{"formula": "gaseous SiH2(SiMe3)", "case": "name: dihydrido(trimethylsilyl)silicon", "xc": "r²SCAN-D4//ωB97X-D3(BJ)", "adiabatic ionization energy [eV]": 7.24}
{"formula": "hcp-Ru STGB (11-23)[1-100] with C solute", "case": "substituting for Ru on the boundary plane, one solute atom per 0.83 nm²", "xc": "r2SCAN meta-GGA", "remark": "this method missed its lab check; the solute relaxes over 1 Å off that site", "segregation energy from an interstitial site in bulk Ru (negative if bound) [eV]": 0.37}
{"formula": "3C-SiC", "case": "potassium at an interstitial site (K_i), with the pure elements as reservoirs", "xc": "rev-vdW-DF2 with HSE06 band edges", "remark": "a lower state may be missing; not checked against measurements", "formation energy with Fermi level in mid gap [eV]": 12.81, "most stable charge with Fermi level in mid gap [e]": 1}
{"formula": "bare W(110) surface", "case": "reaction [C4H12NSi]* + Mo(NMe2)4 → NMe2* + [C4H12NSi]Mo(NMe2)3* (Mo(NMe2)4 = tetrakis(dimethylamido)molybdenum) at a full inhibitor layer of bis(dimethylamino)dimethylsilane (bound by SiMe2(NMe2)2 → SiC4H12N* + C2H6N*; 1.3 per nm²), 1.48 nm² cell, gas at 10 Pa", "xc": "transition-state theory on rev-vdW-DF2//r²SCAN+rVV10", "remark": "not checked against measurements; from a constrained structure, not a true saddle; the final products' energy is unknown; with estimated vibrations", "log10 of the net rate per site in s⁻¹, ignoring competing reactions (150 °C)": -45.8, "log10 of the net rate per site in s⁻¹, ignoring competing reactions (250 °C)": -38.2, "log10 of the net rate per site in s⁻¹, ignoring competing reactions (350 °C)": -33.1}
{"formula": "gaseous zinc dichloride (ZnCl2)", "case": "Zn atom (bonded to 2 Cl), isolated molecule", "xc": "PBEsol ΔSCF on r²SCAN+rVV10 geometries", "remark": "its lab check passed, but lacked some of these elements", "core-level Zn 2p3/2 binding-energy shift (relative to Zn bonded to 2 C in gaseous ZnMe2) [eV]": 1.99}
{"formula": "organosilica glass (SiCOH) with Si:CH3 = 3:2 (model composition Si27C18O45H54)", "case": "reaction Si-CH3 + HBr → Si-Br + CH4 of one molecule with one Si-CH3 bond, at one 1.85 Å bond picked for a low product, with the attacked Si bonded to 3 O and 1 C, and the leaving C to 3 H and 1 Si at angles of 111°, 111° and 111° to the bond", "xc": "transition-state theory on r²SCAN+rVV10", "remark": "not checked against measurements; the glass is a bond-switching model; no tunnelling or back reaction", "log10 of the prefactor in s⁻¹ (including the zero-point term, 900 °C)": 12.4}
{"formula": "CHCHCHCHC on the γ-TiAl(110) surface terminated by Al", "xc": "rev-vdW-DF2", "net Bader charge on the adsorbate [e]": -3.26, "work function change on adsorption (one adsorbate per 1.37 nm²) [eV]": -0.26, "highest harmonic wavenumber of the adsorbate [cm-1]": 3070}
{"formula": "bare Co(0001) surface", "case": "reaction MoCl5 → MoCl4* + Cl* at a full inhibitor layer of (dimethylamino)trimethylsilane (bound by SiMe3(NMe2) → SiC5H14N* + ½ H2; 2.0 per nm²), 1.47 nm² cell", "xc": "r²SCAN+rVV10", "remark": "not checked against measurements; an unconfirmed saddle; the inhibitors move aside, over an unknown barrier", "transition-state energy (relative to the separated reactants) [eV]": -4.29, "activation barrier (from the adsorbed state) [eV]": 0.36}
{"formula": "InGaZnO4 in the amorphous state", "case": "In atom (neighbours O at 2.09, 2.10, 2.18, 2.18 and 2.21 Å; nearest metal Zn at 3.26 Å; 4.86 Å from the defect) at an O vacancy (charge +1; the missing O was bonded to 2 In and 1 Ga; nearest metals In at 2.1 Å, In at 2.2 Å, Ga at 3.0 Å, In at 3.2 Å and Ga at 3.5 Å)", "xc": "r2SCAN meta-GGA", "remark": "a learned potential made the glass; it may ionize in a larger cell; this form is never the stable one in HSE06", "net s spin on the atom (in its PAW sphere) [electrons]": 0.008, "net p spin on the atom (in its PAW sphere) [electrons]": 0.004, "net d spin on the atom (in its PAW sphere) [electrons]": 0.001}
{"formula": "(In, Cl) co-doped rutile TiO2 with 1 In replacing Ti and 1 Cl replacing O in 8 formula units", "case": "lowest arrangement found, stress-free, space group Cm, the ideal rutile cell's axes a ≤ b, single domain at 0 K and fixed strain", "xc": "r²SCAN+rVV10 with PBEsol's Born charges and ε∞", "remark": "this method missed its lab check; a very soft mode makes the permittivity uncertain along one axis; the cell is polar, so this may be a frozen ferroelectric's response; undoped rutile TiO2 comes out much too soft", "mean static permittivity": 233, "static permittivity along a": 340, "static permittivity along b": 311, "static permittivity along c": 48.3}
{"formula": "Cu adatom on fcc Cu(111)", "case": "in a larger cell of 150 sites, ideal cut", "xc": "DFT (PBEsol)", "remark": "the same calculation in r2SCAN missed its lab check", "migration barrier [eV]": 0.05}
{"formula": "Si", "sg": "Fd-3m", "case": "Ti solute atom at an Si lattice site, coherent TB on (111),, charge 0", "xc": "r²SCAN (VASP)", "relaxation volume (far from the fault) [Å³]": 9.3}